Simulation summary

Compound & System & Functional & Remark & Theoretical mean energy of the I p level in the gap (above the valence band edge) [eV] & Theoretical bottom of the I p level in the gap (above the valence band edge) [eV] & Theoretical top of the I p level in the gap (above the valence band edge) [eV] & Filling of the I p level in the gap [%] & Share on I of the I p level in the gap [%] \\
\hline
SnO$_2$ (P42/mnm) heavily doped with I to 1.7×10²¹ cm⁻³ (3.12% substitution of O) & periodic array of neutral dopants, at the undoped r2SCAN lattice, site symmetry m, no spin-orbit coupling & HSE06 on r²SCAN geometries & not checked against measurements; the host is distorted throughout the cell; another form is close in energy, and other methods may prefer it & 0.64 & 0.51 & 0.77 & 100 & 34 \\